{"formula": "AgCuAl2O4", "sg": "#187", "xc": "r2SCAN", "remark": "doubtful", "directionally averaged hole effective mass (harmonic mean) [m_e]": 6.457}
{"formula": "PdPtTe3Se", "sg": "#156", "xc": "LDA", "DOS near EF (about ±0.2 eV) [states/eV per atom]": 0.471}
{"formula": "ZrSrSb", "sg": "#139", "xc": "v2-sregTM", "DOS near EF (about ±0.2 eV) [states/eV per atom]": 0.960}
{"formula": "Sn4Ag3Ni5Zr4", "sg": "#215", "xc": "r2SCAN+rVV10", "ΔEf [eV/atom]": -0.32}
{"formula": "TiAl3-type Pd3In", "sg": "I4/mmm", "case": "-3% biaxial strain in the (001) plane, other dimensions held", "xc": "LDA", "DOS near EF (about ±0.2 eV) [states/eV per atom]": 0.481, "average electron speed at the Fermi level [10⁵ m/s]": 5.596}
{"formula": "Bi2SnBa", "sg": "#63", "case": "(100) in-plane biaxial strain of +3%, no out-of-plane cell relaxation", "xc": "r2SCAN", "average distance from each atom to its closest neighbor [Å]": 3.336, "shortest Ba–neighbor distance in the first coordination shell [Å]": 3.618, "distance from barium to the furthest atom in its first coordination sphere [Å]": 4.496}
{"formula": "Al8W", "sg": "#139", "case": "biaxially strained by -1% in the (001) plane", "xc": "r2SCAN+rVV10", "average volume per atom [Å³/atom]": 15.4}
{"formula": "Hf2C", "sg": "#164", "xc": "PBEsol", "Debye temperature from elastic wave velocities [K]": 308.4}
{"formula": "Nb4TiN5", "sg": "#12", "case": "pressure: 6 GPa", "xc": "PET-OMat-S (machine-learned potential)", "average volume per atom [Å³/atom]": 10.6}
{"formula": "Mo2AsN", "sg": "#25", "xc": "rSCAN", "DOS near EF (about ±0.4 eV) [states/eV per atom]": 0.598}
{"formula": "C3H5AuClN", "sg": "#11", "xc": "r2SCAN+D3(BJ)", "directionally averaged hole effective mass (harmonic mean) [m_e]": 3.356}
{"formula": "GaAlHf6N", "sg": "#156", "xc": "HSE06", "ΔEf [eV/atom]": -0.59}
{"formula": "CS2", "sg": "#136", "case": "biaxially strained by +0.75% in the (001) plane", "xc": "LDA", "average volume per atom [Å³/atom]": 22.9}
{"formula": "Al5Co2Sc", "sg": "#139", "xc": "PET-OMat-S (machine-learned potential)", "ΔEf [eV/atom]": -0.50}
{"formula": "Ca3V2O8", "sg": "C2/m", "expt.": "Ca3V2O8 (R3c): refractive index = 1.89 (single crystal)", "xc": "HSE06+BSE", "EB of the lowest-lying direct exciton [eV]": 1.812, "spectral position of the lowest-energy bright exciton [eV]": 3.964, "589 nm refractive index with excitonic contributions included": 2.029}
{"formula": "ReF6", "sg": "#148", "case": "pressure: 4 GPa", "expt.": "ReF6 (cubic, Im-3m) at ambient pressure: density = 4.06 g/cm³", "xc": "r2SCAN+D3(BJ)", "remark": "doubtful: the run may have ended in a false, metastable or unconverged electronic or spin state", "unit-cell parameter a [Å]": 4.671, "unit-cell edge length c [Å]": 13.07, "ρ [g/cm3]": 6.054, "relative volume change [%]": -15.96}
{"formula": "brownmillerite-type In2Sr2O5", "case": "ε = -1.5% along [010], all other strain components zero", "xc": "HSE06", "theoretical direct gap Eg,dir [eV]": 2.375, "strain energy per atom [meV per atom]": 2.291, "uniaxial stress σ (positive in tension) [GPa]": -2.873}
{"formula": "fcc Ni", "case": "uniaxial strain ε = -1.5% along [111]", "expt.": "unstrained Ni (Fm-3m): saturation moment per atom = 0.606 μB (extrapolated to 0 K)", "xc": "LDA", "net magnetic moment μ [Bohr magnetons per atom]": 0.57}
{"formula": "NiAg2Cu2Ir2", "sg": "P1", "case": "P1 order with 46% unlike pairs", "xc": "PBEsol", "average volume per atom [Å³/atom]": 13.5}
{"formula": "AuPdV2S4", "sg": "#149", "xc": "PET-MAD-S 1.6 (machine-learned potential)", "aggregate shear-wave velocity VS [km s⁻¹]": 2.771, "Debye temperature from elastic wave velocities [K]": 362.8}
{"formula": "PtSn2NbTe8", "sg": "#156", "xc": "PBEsol+DMFT", "largest screened d-shell local moment in the paramagnetic phase [μ_B]": 0.431, "largest instantaneous d-shell magnetic moment [μ_B]": 1.845, "effective mass enhancement": 1.128}
{"formula": "MnScCl5", "sg": "#15", "xc": "r2SCAN", "remark": "doubtful", "effective mass of electrons [m_e]": 2.05}
{"formula": "Mo2Zr3HfSi4", "sg": "#38", "case": "biaxially strained by +2% in the (001) plane", "xc": "HSE06", "theoretical energy gap [eV]": 0.00}
{"formula": "Cd4Mg3ZnS2Te6", "sg": "Cm", "case": "+3% shear strain between [010] and [100]", "xc": "HSE06", "theoretical energy gap [eV]": 1.77}